Computed values

With vdW-DF2, we obtain for AlCu (space group P6̄m2) (+2.4% biaxial strain in (0001), no Poisson relaxation) a lowest optical phonon frequency at Γ (imaginary shown as negative) of 142.8 1/cm.